Computed values

HSE run on cation–anion codoped Pca2₁ HfO₂ (Y on 6.25% of cation sites, F on 3.12% of anion sites), stress-free, one Hf₃₀Y₂O₆₂F₂ SQS, monodomain, 1 = long axis, 3 = polarization direction with fluorite as the nonpolar reference (remark: not checked against measurements) finished: e33 = -1.25 C/m², e31 = -1.80 C/m², e32 = -1.38 C/m², e15 = -0.32 C/m², e24 = 0.51 C/m²